1. low-density a-InGaZnO4 (ρ = 5.53 g/cm³), O atom (bonded to 1 In, 1 Ga and 1 Zn; 3.06 Å from the defect) at an O vacancy (charge +2; the missing O was bonded to 1 In, 1 Ga and 1 Zn; nearest metals Ga at 1.8 Å, Zn at 1.8 Å, In at 2.2 Å, Zn at 2.8 Å and Zn at 3.3 Å): HSE06 on r2SCAN geometries (remark: such values missed their lab check; a learned potential made the glass) ¹⁷O C_Q 4.51 MHz